Formula  Symmetry  Theory  Magnetic moment [Bohr magnetons per atom]
CONBr  Cm  r2SCAN+rVV10  0.00